formula & system & functional & remark & result \\
\hline
AlClI adsorbed on Al/Cu-terminated η2-CuAl (001) (b < c < a axis convention) & - & rev-vdW-DF2 & this method missed its lab check & formation energy referenced to solid Al and gas-phase HCl, HI and H2 -3.35 eV \\
interstitial oxygen near the interface between amorphous Al2O3 and the underlying amorphous InGa3Zn2O8 & z = 0.2 Å into a-InGa3Zn2O8 (z = 0 at interface 1), nearest bonded atoms 1 O at q = +2, 2 Ga and 2 Zn at q = -2, εF = ε_VBM of a-InGa3Zn2O8, μ set by molecular O2 & HISS & one site in one model; its depth differs with its charge; not checked against measurements & formation energy, charge state -1 3.84 eV; formation energy, charge state -2 6.03 eV \\
vacant O site in amorphous In–Mg oxide (In:Mg = 5:1) & mean over sites, Fermi level at the conduction band minimum, against ½O2 & DD-PBE0 & a learned potential made the glass; not checked against measurements & formation energy of the defect in the +2 charge state 2.84 eV \\
F on O's site in amorphous In-Ga-Zn oxide (In:Ga:Zn = 2:3:1) & at an O site originally bonded to Ga at 1.86 Å, Zn at 2.05 Å, In at 2.10 Å, In at 2.30 Å, Fermi level at the conduction band minimum, against ½F2 and ½O2 & r2SCAN meta-GGA & a learned potential made the glass; not checked against measurements; one site in one model & formation energy of the defect in the +1 charge state -1.09 eV \\
H adatom on I-precovered, Si-terminated TaSi2(10-12) (6.5 I/nm²) & in-plane cell area 1.53 nm² & optB88-vdW//rev-vdW-DF2 & the same calculation in rev-vdW-DF2 missed its lab check on clean surfaces; the surface itself rearranges; the search may have missed a lower arrangement of the layer & reaction energy of formation from gaseous H2 -0.03 eV; E_ads − E_ads(clean surface), positive if weaker 0.30 eV \\
an O vacancy near the interface of amorphous HfO2 on monolayer WSe2 & 3.2 Å into the amorphous HfO2 from interface 1, at a site bonded to 3 Hf, Fermi level at the VBM of monolayer WSe2, against O2 molecules & HISS & one site in one model; the defect moves or rebonds away from this site; not checked against measurements & formation energy, charge state +1 4.33 eV; formation energy, charge state 0 6.19 eV \\
Si vacancy defect near the (001) Si/HfSiO4 interface & 0.4 Å into the Si from interface 1, the upper (001) face of Si against HfSiO4, at a site bonded to 2 O + 2 Si, Fermi level at the VBM of Si, against Si & HISS & one site in one model; includes a wider rearrangement of the stack; not converged with the cell's size; not checked against measurements & formation energy, charge state 0 2.50 eV; formation energy, charge state -1 4.26 eV; formation energy, charge state -2 5.49 eV \\
CH3CH2O on the (0001) surface of ruthenium precovered with 5.9 CH3 species per nm² & in-plane cell area 1.02 nm² & RPBE//rev-vdW-DF2 & the same calculation in rev-vdW-DF2 missed its lab check on clean surfaces & energy of formation from CH4(g), H2O(g) and H2(g) 2.14 eV; E_ads − E_ads(clean surface), positive if weaker 0.30 eV \\
CHOH adsorbed on Rh(111) precovered with 1.9 (MeCp) per nm² & 1.57 nm² cell & optB88-vdW//rev-vdW-DF2 & the same calculation in rev-vdW-DF2 missed its lab check on clean surfaces & energy of formation from CH4(g), H2O(g) and H2(g) 1.18 eV \\
atomic Ir adsorbed on Al/Ir-terminated IrAl(110) precovered with 6.8 Al(CH3) per nm² & 1.02 nm² cell & optB88-vdW//rev-vdW-DF2 & the same calculation in rev-vdW-DF2 missed its lab check on clean surfaces; the layer rearranges into a higher form than its reference, and a lower one may exist & formation energy relative to the Ir bulk phase -0.53 eV; E_ads − E_ads(clean surface), positive if weaker -2.09 eV \\
a Si vacancy near the interface of SiO2 on 4H-SiC(11-20) & 2.3 Å into the 4H-SiC from interface 1, at a site bonded to 4 C, Fermi level at the VBM of 4H-SiC, against Si & HSE06 hybrid DFT & one site in one model; not checked against measurements & formation energy, charge state -2 12.05 eV; formation energy, charge state -3 15.15 eV \\
interstitial H near the SiO2/GaN(1-100) interface & 0.9 Å into the amorphous SiO2 from interface 2, bonded to 1 O at charge +1, bonded to 1 Si at charge -1, Fermi level at the VBM of GaN, against H2 molecules & HSE06 hybrid DFT & one site in one model; its depth differs with its charge; not checked against measurements & formation energy, charge state -1 3.76 eV \\
O vacancy near the interface of amorphous HfO2 on one-layer WS2 & HfO2 (amorphous), 5.1 Å in from interface 2, site with hafnium coordination 3, μe at the valence band top of WS2 (monolayer), energy referred to O2 molecules & HISS & one site in one model; not checked against measurements & formation energy, charge state +1 4.50 eV; formation energy, charge state 0 7.02 eV \\
interstitial hydrogen near the interface between amorphous Al2O3 and the underlying amorphous SiO2 & d = 4.7 Å from interface 1 into a-SiO2, bonding: 1 O (q = +1), 1 Si (q = -1), EF = VBM of a-Al2O3, reference: molecular H2 & HSE06 hybrid DFT & one site in one model; the H stays a proton, with its electrons on the stack's own atoms; not converged with the cell's size; not checked against measurements & formation energy, charge state 0 1.69 eV \\
V_O in a-In-Ga-Zn-O (In:Ga:Zn = 4:1:1) & averaged over 7 sites with 4 In neighbours around the O site, EF at the CBM, relative to ½O2 & HSE06 hybrid DFT & a learned potential made the glass; not checked against measurements; some of its traps are shallow in r2SCAN, and may ionise in a larger cell; at some sites another trap is over 1 eV lower & formation energy of the defect in the 0 charge state 3.40 eV \\
H atom on the mixed Ni/Si-terminated NiSi(111) surface bearing 8.6 CO/nm² & in-plane cell area 1.16 nm² & RPBE//rev-vdW-DF2 & the same calculation in rev-vdW-DF2 missed its lab check on clean surfaces; the surface itself rearranges & reaction energy of formation from gaseous H2 -0.44 eV; E_ads − E_ads(clean surface), positive if weaker 0.09 eV \\
Ga-site vacancy close to the HfO2/GaN(0001) interface & 4.2 Å into the GaN from interface 2, the N face, (000-1), of GaN against HfO2, at a site bonded to 4 N, Fermi level at the VBM of GaN, against α-Ga & r2SCAN meta-GGA & one site in one model; not checked against measurements & formation energy, charge state 0 7.41 eV; formation energy, charge state -1 8.30 eV; formation energy, charge state -2 9.43 eV; formation energy, charge state -3 10.97 eV \\
atomic O adsorbed on Al-terminated D023-ZrAl3(110) & - & optB88-vdW//rev-vdW-DF2 & the same calculation in rev-vdW-DF2 missed its lab check & ΔEf [H2O(g)/H2(g) reference] -2.05 eV \\
C2H5 adsorbed on the (111) face of iridium already covered with 1.9 cyclopentadienyl ligands per square nanometer & in-plane cell area 1.61 nm² & optB88-vdW//rev-vdW-DF2 & the same calculation in rev-vdW-DF2 missed its lab check on clean surfaces; the layer has a lower arrangement that the search missed & ΔEf [CH4(g)/H2(g) reference] 0.70 eV \\
atomic H adsorbed on Si-terminated NiSi2(111) precovered with 2.6 Si per nm² & 1.15 nm² cell & rev-vdW-DF2 & this method missed its lab check on clean surfaces & reaction energy of formation from gaseous H2 -0.38 eV; E_ads − E_ads(clean surface), positive if weaker -0.10 eV \\
COOH on the (321) surface of molybdenum precovered with 1.2 C6H6 species per nm² & in-plane cell area 1.67 nm² & RPBE//rev-vdW-DF2 & the same calculation in rev-vdW-DF2 missed its lab check on clean surfaces & energy of formation from H2O(g), CH4(g) and H2(g) 1.30 eV \\
SiH3 adsorbed on Si-terminated CoSi2(111) precovered with 1.3 iPr-amd per nm² & 1.49 nm² cell, iPr-amd: N,N'-diisopropylacetamidinate & rev-vdW-DF2 & this method missed its lab check on clean surfaces & ΔEf [SiH4(g)/H2(g) reference] -0.72 eV \\
interstitial H near the interface of Si4O5N2 on Si(001) & 1.3 Å into the Si from interface 1, bonded to 1 N at charge +1, bonded to 1 Si at charge -1, Fermi level at the VBM of Si, against H2 molecules & r2SCAN meta-GGA & one site in one model; its depth differs with its charge; not checked against measurements & formation energy, charge state +1 0.06 eV \\
B interstitial near the SiO2/Si(001) interface (model 2) & 0.6 Å into the Si from interface 1, bonded to 2 O + 1 Si at charge +1, bonded to 2 O + 1 Si at charge -1, Fermi level at the VBM of Si, against α-rhombohedral B & HSE06 hybrid DFT & one site in one model; includes a wider rearrangement of the stack; not converged with the cell's size; not checked against measurements & formation energy, charge state +1 0.93 eV; formation energy, charge state 0 1.28 eV; formation energy, charge state -1 2.43 eV \\
interstitial indium near the interface between amorphous Al2O3 and the underlying amorphous InGaZn4O7 & 1.6 Å into the amorphous InGaZn4O7 from interface 2, bonded to 5 O at charge +3, bonded to 4 O + 1 Zn at charge +1, Fermi level at the VBM of amorphous InGaZn4O7, against tetragonal In & HSE06 hybrid DFT & one site in one model; includes a wider rearrangement of the stack; the defect moves or rebonds away from this site; not converged with the cell's size; its depth differs with its charge; a hybrid's energy for a metal is a doubtful reference; not checked against measurements & formation energy, charge state +3 -6.36 eV \\
cyclo[C(CHCH)CHCHCHCH] adsorbed on Al-terminated Ni2Al3(10-11) & - & RPBE//rev-vdW-DF2 & the same calculation in rev-vdW-DF2 missed its lab check & ΔEf [CH4(g)/H2(g) reference] 8.55 eV \\
F on O's site in amorphous InGaZnO4 (cooled at 3 K/ps) & at an O site originally bonded to Zn at 2.02 Å, In at 2.07 Å, Zn at 2.10 Å, In at 2.12 Å, Fermi level at the conduction band minimum, against ½F2 and ½O2 & r2SCAN meta-GGA & a learned potential made the glass; not checked against measurements; one site in one model; includes a lasting rearrangement of the glass & formation energy of the defect in the +1 charge state -1.36 eV \\
V_Ga close to the coherent Al0.5Ga0.5N/GaN(0001) heterointerface, Al0.5Ga0.5N strained to GaN & 4.2 Å into the GaN from interface 2, the N face, (000-1), of GaN against Al0.5Ga0.5N, at a site bonded to 4 N, Fermi level at the VBM of GaN, against α-Ga & HSE06 hybrid DFT & one site in one model; a hybrid's energy for a metal is a doubtful reference; not checked against measurements & formation energy, charge state 0 7.84 eV; formation energy, charge state -1 9.23 eV; formation energy, charge state -2 11.06 eV; formation energy, charge state -3 13.30 eV \\
an O vacancy near the interface of orthorhombic HfO2(100) on amorphous SiO2 & 4.6 Å into the amorphous SiO2 from interface 2, at a site bonded to 2 Si, Fermi level at the VBM of orthorhombic HfO2, against O2 molecules & r2SCAN meta-GGA & one site in one model; not converged with the cell's size; not checked against measurements & formation energy, charge state +2 2.63 eV \\
c-CCHCH2CH2CHCHCH2CH/Pt(111) & - & rev-vdW-DF2 & this method missed its lab check & ΔEf [CH4(g)/H2(g) reference] 6.62 eV \\
interstitial oxygen near the interface between amorphous Al2O3 and the underlying amorphous In3GaZn2O8 & d = 1.5 Å into a-Al2O3 from interface 2, configuration 2 O at q = +2 and 2 Al + 1 Ga at q = -2, EF − EV(a-In3GaZn2O8) = 0, O2-molecule chemical potential & HSE06 hybrid DFT & one site in one model; the defect moves or rebonds away from this site; its depth differs with its charge; not checked against measurements & formation energy, charge state -2 3.63 eV \\
S vacancy near the interface of amorphous SiO2 on one-layer MoS2 & 1.5 Å into the monolayer MoS2 from interface 2, at a site bonded to 3 Mo, Fermi level at the VBM of monolayer MoS2, against orthorhombic S8 & HISS & one site in one model; includes a wider rearrangement of the stack; not converged with the cell's size; the defect moves or rebonds away from this site; not checked against measurements & formation energy, charge state 0 3.15 eV \\